Crystal, Case, Method, Remark, Result
(110) BCC Ta/(111) FCC Rh stack, "bottom layer named first, 9:11 surface-cell coincidence, residual strain ≤ 0.3%, close-packed rows at 5° to those of the preceding crystal", DFT-r2SCAN, an idealized interface, net sheet charge density of the lower Ta (Bader partitioning) 6.3 e/nm²; top Rh net Bader charge per unit interface area -6.3 e/nm²
the bcc Ta(110) / CsCl-type NiAl(110) junction, "listed from the bottom up, matched at 6:4 surface cells, each crystal's close-packed rows turned from the last one's by 16°", DFT-r2SCAN, an idealized interface, net sheet charge density of the lower Ta (Bader partitioning) 2.1 e/nm²; net Bader charge per unit area of the upper NiAl -2.1 e/nm²